Calculated properties

At the PBEsol on HSE06 geometries level, Be on Al's site next to Ge on Al's site in wurtzite AlN (P63mc) (charge -1, spin 1/2, about Cs symmetry, nucleus: Be with 4 N at 1.79 to 1.84 Å, part of the defect, 3.15 Å from the atom with the most spin) (remark: this charge is never the stable one) shows an isotropic ⁹Be hyperfine coupling a of -2.60 MHz, an axial ⁹Be hyperfine coupling b (A∥ = a + 2b) of -0.39 MHz, a quadrupole coupling eQVzz/h of ⁹Be of 0.03 MHz and a net spin on the atom (in its Voronoi cell) of 0.012 electrons. At the rev-vdW-DF2 level, atomic F on the Ru/Si-terminated CsCl-type RuSi(110) surface (fluorine in the energetically favored site, area density 1.4 nm⁻²) (remark: this method missed its lab check on pure metals) shows an adsorption energy (F taken from gaseous HF minus ½ H2, negative if exothermic) of -0.90 eV. At the G0W0@ωB97X-D3(BJ)//ωB97X-D3(BJ) level, gaseous SnH2(py) (name: dihydrido(pyridine)tin) (remark: not checked against measurements) shows a binding energy of occupied level 8 (counted from the highest, with levels of like energy grouped) of 14.7 eV, a binding energy of occupied level 9 (counted from the highest, with levels of like energy grouped) of 15.7 eV, a binding energy of occupied level 10 (counted from the highest, with levels of like energy grouped) of 15.8 eV, a binding energy of occupied level 11 (counted from the highest, with levels of like energy grouped) of 17.0 eV, a binding energy of occupied level 12 (counted from the highest, with levels of like energy grouped) of 17.1 eV and a binding energy of occupied level 13 (counted from the highest, with levels of like energy grouped) of 18.7 eV. According to DD-r2SCAN, a Cd atom occupying a Ga lattice site (CdGa) in β-gallium(III) oxide (gallium site having 6 oxygen neighbours, mean distance 2.00 Å, excess of spin-up over spin-down worth 1 μB at charge 0 and 0 μB at charge -1) (remark: the host also self-traps holes; from an extrapolated curve; such barriers missed their lab check, and real ones can be far lower) has a classical capture barrier from the configuration-coordinate curves (hole capture at charge -1) of 0.25 eV. According to r2SCAN+rVV10, a shorted capacitor of polar (Pca21) Hf0.5Zr0.5O2 (001) between Si-ended CoSi2(001) electrodes (8 cation planes thick, ordered alloy, fluorite-type CoSi2 strained to fit the film, abrupt single-domain model, polarization counted from cubic fluorite, with 1 O added for each outermost cation at its top interface, at the top electrode) (remark: this method missed its lab check; the electrode is strained by up to 5.1%; an electrode reconstructed; includes any change in the interface's bonding) has a change in the electron barrier on polarization switching (pointing away from the electrode minus toward it) of 0.25 eV and an effective screening length of 0.020 Å. According to DD-PBE0 on HSE06 geometries, B on Si's site next to B on Si's site in Si2N2O (Cmc21) (charge -1, spin 1/2, about C1 symmetry, nucleus: N with 2 B at 1.68 to 1.69 Å and 1 Si at 1.79 Å, with the most spin) has an isotropic ¹⁴N hyperfine coupling a of 37.2 MHz, an axial ¹⁴N hyperfine coupling b (A∥ = a + 2b) of 41.4 MHz, a quadrupole coupling eQVzz/h of ¹⁴N of 4.14 MHz and a net spin on the atom (in its Voronoi cell) of 0.876 electrons. At the r2SCAN (VASP) level, substitutional O on the Si site at the I3 (T2) (0001) stacking fault in hexagonal silicon (Si) (P6_3/mmc) (defect charge of 0) shows a relaxation volume (far from the fault) of -11.5 Å³. According to r2SCAN on r2SCAN+rVV10 geometries, an O atom (in O2; bonded to O, and to Ge of the surface; one of 2 alike) of reacted O3 (split into O (on Ge) and O2 (on Ge)) on OH/H-terminated Ge(100)-(2×1) (one of each per dimer, all OH on the same side of the dimer row) (surface coverage 0.78 nm⁻²) (remark: other products may be lower; less sure, as electrons probably drifted into a level that the hole pulls down) has a Bader charge of O (with the core hole, counting its charge) of -0.40 e and an adsorbate's gain of Bader electrons with the core hole (which overstates the charge transfer) of 0.58. According to ωB97M-V/SMD//B3LYP-D4, the third transition state in the aqueous cleavage of the Si-Si bond of SiH3-SiH3 (a cluster model of silicon) by OH⁻ (no further explicit waters, etchant at 1 mol/L, associative path; at this point: H transfer) has an intrinsic atomic orbital charge on the central Si of 1.01 e and an intrinsic atomic orbital charge on the leaving Si of 0.00 e. According to PBEsol on r2SCAN geometries, a Cd atom occupying a Sc lattice site (CdSc) in cubic AlSc (Pm-3m) (chemical potentials bounded by the elemental phases or spontaneous vacancy formation, competing compounds not considered) (remark: not checked against measurements) has a solution energy (Sc-rich, Cd from bulk Cd) of 1.17 eV and a solution energy (Al-rich, Cd from bulk Cd) of 0.24 eV. At the r²SCAN level, V- and N-doped o-ZrO2 (Pca2₁), V on 6.25% of cation sites and N on 3.12% of anion sites (0 GPa, one Zr30V2O62N2 quasirandom supercell, lowest of the unconstrained ferroelectric switching paths found, 32 formula units) (remark: not checked against measurements) shows a switching barrier of 18.1 meV per formula unit. At the r2SCAN on r2SCAN+rVV10 geometries level, a C atom (bonded to H and 2 C, and to Si of the surface) of intact adsorbed RuCp2 on adsorbate-free β-Si3N4(0001) (surface coverage 0.67 nm⁻²) (remark: the surface is metastable, as it has a lower form; partly dissociated, with a bond stretched by over 18%) shows a Bader charge of C (ground state) of -0.64 e, a Bader charge of C (with the core hole, counting its charge) of -1.34 e and an adsorbate's gain of Bader electrons with the core hole (which overstates the charge transfer) of 0.36.